First-principles data

YFe (R-3m)
functional: r²SCAN
r²SCAN-calculated μ_0M_s: 0.41 T

PtSbSi (#61)
functional: r2SCAN+rVV10
net magnetization: 0.00 μB per atom

Au2Y (#139), (110) facet
functional: r²SCAN
work function φ: 3.76 eV

TiCoPt (Cmcm), (151) surface
functional: r²SCAN
work function φ: 4.45 eV

zincblende AlSb
functional: the RPA on the bulk modulus (on r2SCAN's orbitals)
RPA bulk modulus: 58.3 GPa
measured: bulk modulus 58.1 GPa

Ge3Te2S (P-3m1)
functional: r2SCAN+rVV10
B_0: 59 GPa

ScMn2Ga5 (I4/mmm)
functional: r²SCAN
cell volume per atom: 15.5 A^3/atom

multilayer C2Ti3 MXene
functional: PBEsol+DMFT at 600 K with a fixed double counting, paramagnetic
paramagnetic DMFT band gap: 0.0 eV
effective mass enhancement from dynamical mean-field theory: 1.14
Sommerfeld coefficient γ per formula unit from DMFT: 3.7 mJ/(mol K²)
largest DMFT instantaneous local moment m_inst along the spin quantisation axis: 1.55 μB
DMFT long-time local moment along one axis in the paramagnetic state, maximum over sites: 0.05 μB

CuLuSb2 (#129)
functional: rev-vdW-DF2
ΔE_f: -0.51 eV atom⁻¹

RaBa3N2F2 (Cm)
functional: r²SCAN
ρ_calc: 6.21 g/cm^3
E_compound − E_competing phases: 10 meV per atom
cohesive energy E_c: 4.27 eV atom⁻¹

AlN2Ti (#123)
functional: r²SCAN
B_0: 279 GPa

Cu2GeS3TeZn (#8)
functional: the RPA on the volume (on r2SCAN's orbitals)
RPA equilibrium volume: 20.57 A^3/atom

O4SZn (#216)
functional: r²SCAN
shear elastic modulus: 10 GPa
Young's modulus: 28 GPa

Bi2Ge2Se5 (P-3m1)
functional: HSE06
calculated E_g (direct): 0.62 eV
calculated band gap including spin-orbit coupling: 0.16 eV

C15 CaIr2
functional: r²SCAN
cell volume per atom: 17.8 A^3/atom

As3Ti5 (#193)
functional: r²SCAN
cell volume per atom: 15.9 A^3/atom

Ru5Si4Zn (#123), (105) facet
functional: r²SCAN
work function φ: 4.86 eV

Ba2CdO6Ru (#225), u: 8.1, double counting: following, bands: pbesol, kelvin: 600
functional: PBEsol+DMFT at 600 K with U = 8.1 eV
percentage of magnetic-ion-derived states at the poorer edge of the DMFT gap E_g, reported as 0 if E_g is zero or set by a wide band: 0.00 %

La5AgS8 (I-4)
functional: HSE06
calculated E_g (direct): 2.81 eV
calculated band gap including spin-orbit coupling: 2.43 eV

GdNi2B2 (C2/c)
functional: r²SCAN
remark: the magnetic order is undecided
largest atom-resolved magnetic moment: 7.01 μB
saturation magnetisation μ_0M_s: 1.38 T
unsigned degree of spin polarisation at E_F: 2 %
energy advantage of parallel spin alignment over the best alternative arrangement: 2 meV per magnetic atom

Rh2CuZn3 (Cmmm), (131) surface
functional: r²SCAN
work function φ: 4.64 eV

O2TeY2 (#139)
functional: r²SCAN
shear elastic modulus: 43 GPa
Young's modulus: 109 GPa

TlSr2YCu2O7 (P4/mmm), (104) surface
functional: r²SCAN
remark: may be polar
surface energy per unit area: 1.05 J m⁻²

N2SbTh2 (#139)
functional: derived from the RPA on the volume (on r2SCAN's orbitals)
thorium mass per unit volume (RPA): 6.86 g/cm^3